## m-O2Zr, chlorine replacing oxygen complexed with gallium replacing zirconium (Cl_O–Ga_Zr), charge -1, spin 1/2, on the O site with 3 Zr at a mean 2.09 Å, about C1 symmetry, nucleus: Zr with 7 O at 2.05 to 2.30 Å, 5.64 Å from the atom with the most spin
DD-PBE0 on HSE06 geometries results
remark: hardly checked against measurements for such a metal; this charge is never the stable one; much of the isotropic part may be the PAW potential's error; the isotropic part is numerically unsure by about 3 MHz; the orbital term is left out, and may be large; the isotropic part lacks core polarization
⁹¹Zr isotropic hyperfine coupling constant: -6.43 MHz